DFT results

In6AlP5Sb2 [P1, no. 1], neutral interstitial phosphorus (P(i)), 28-atom cell, from the pure elements by r2SCAN meta-GGA (remark: doubtful) → formation enthalpy 2.3 eV
Ru2PtAg [Cm, no. 8], neutral ruthenium on the platinum site (RuPt), 36-atom cell, from the pure elements by HSE06 hybrid DFT (remark: doubtful: it includes the strain energy of another functional's geometry) → formation enthalpy 0.8 eV
Ag7Cu [Cmmm, no. 65], neutral copper vacancy (VCu), 32-atom cell, Ag-rich by r2SCAN+D3(BJ)-ATM → formation enthalpy 0.9 eV
Ti3Fe8Pt [P3m1, no. 156], neutral titanium vacancy (VTi) (next to 12 Fe, 1 Pt and 3 Ti), 36-atom cell, from the pure elements by SOGGA (remark: doubtful: it includes the strain energy of another functional's geometry) → formation enthalpy 4.7 eV
GeSi11 [P31m, no. 157], neutral germanium on the silicon site (GeSi) (site 2 of 5), 36-atom cell, Ge-rich by DFT-LDA (remark: doubtful: it includes the strain energy of another functional's geometry) → formation enthalpy 0.0 eV
ZrPd5Ag2 [I4/mmm], neutral H interstitial, 32-atom cell, from the pure elements by DFT (PBEsol) → formation enthalpy -0.1 eV
Na3Ca2BiO6 [Fddd, no. 70], neutral calcium vacancy (VCa), 24-atom cell, from the pure elements by HSE06 hybrid DFT (remark: doubtful: it includes the strain energy of another functional's geometry) → formation enthalpy 10.1 eV
VB3 [R-3m], neutral B vacancy (4-fold site), 32-atom cell, V-rich by r2SCAN meta-GGA → formation enthalpy 1.4 eV
RbK5As2 [P3m1], neutral K vacancy (next to 3 As, 3 K and 3 Rb), 24-atom cell, from the pure elements by DFT (PBEsol) → formation enthalpy 1.1 eV
TiMo6Co [C2/m, no. 12], neutral titanium on the molybdenum site (TiMo) (next to 3 Co, 10 Mo and 1 Ti), 24-atom cell, from the pure elements by r2SCAN+rVV10 (remark: doubtful: it includes the strain energy of another functional's geometry) → formation enthalpy -0.8 eV
MgCu3Zn9 [P-1, no. 2], neutral copper vacancy (VCu) (next to 10 Zn), 26-atom cell, from the pure elements by HSE06 hybrid DFT (remark: doubtful: it includes the strain energy of another functional's geometry) → formation enthalpy 0.4 eV
As [P-3m1], neutral As vacancy, 36-atom cell, from the pure elements by optB88-vdW (remark: doubtful: it includes the strain energy of another functional's geometry) → formation enthalpy 1.5 eV
In2Ga4P3Sb3 [P3m1, no. 156], neutral antimony on the indium site (SbIn) (next to 3 P and 1 Sb), 48-atom cell, from the pure elements by r2SCAN+D3(BJ)+SOC → formation enthalpy 2.3 eV
BaSrMgTaO6 [F-43m], neutral Mg-on-Sr antisite, 40-atom cell, from the pure elements by DFT (PBEsol) → formation enthalpy 2.5 eV
KCr3S5 [C2/m, no. 12], neutral chromium vacancy (VCr) (site 4 of 4), 36-atom cell, from the pure elements by MACE-MPA-0 (machine-learned potential) (remark: not the ground state) → formation enthalpy 2.8 eV
Hf4SnC2Bi [P-6m2], neutral Bi-on-Hf antisite (site 1 of 2), 32-atom cell, from the pure elements by DFT (PBEsol) → formation enthalpy 4.8 eV